compound; functional; remark; Ehrlich-Schwoebel barrier by a hop (descent saddle less terrace saddle) [eV]
single aluminum adatom at the B-type step edge, with its triangular microfacet, on zinc (0001); r²SCAN+rVV10; "this method missed its lab check on barriers; the adatom is metastable, as it's lower once it enters or rearranges the surface; probably depends on the cell's size; the saddle is unconfirmed"; 0.230